Compound; Symmetry; Case; Theory; Remark; Smallest-magnitude principal value of the ¹⁷⁷Hf hyperfine tensor [MHz]; ¹⁷⁷Hf HFC principal value A_ii (second largest in magnitude) [MHz]; Hafnium-177 hyperfine interaction tensor eigenvalue farthest from zero [MHz]
monoclinic HfO2; P21/c; interstitial H next to interstitial H, charge -1, spin 1/2, about Ci symmetry, nucleus: Hf with 7 O at 2.05 to 2.25 Å, 4.62 Å from the atom with the most spin, mean of 2 alike; HSE06 hybrid DFT; "hardly checked against measurements for such a metal; this charge is never the stable one; the orbital term is left out, and may be large; the isotropic part lacks core polarization"; 8.91; 9.69; 9.79
Hf1 O4 Zr1; Pc; H(i)-C(O) complex, polar orthorhombic phase, Hf and Zr in alternate (001) planes, charge 0, spin 1/2, on the O site with 2 Hf and 1 Zr at a mean 2.11 Å, about C1 symmetry, nucleus: Hf with 6 O at 2.05 to 2.23 Å, 1 C at 2.29 Å and 1 H at 2.48 Å, 2.29 Å from the atom with the most spin; HSE06 hybrid DFT; "this charge is never the stable one; the isotropic part lacks core polarization"; 91.0; 92.2; 132
HfSiO4; I41/amd; Si on Hf's site, charge +1, spin 1/2, about C1 symmetry, nucleus: Hf with 8 O at 2.06 to 2.52 Å, 2.15 Å from the atom with the most spin; HSE06 hybrid DFT; "a lower, rearranged state exists; the isotropic part lacks core polarization"; -15.2; -15.8; -16.4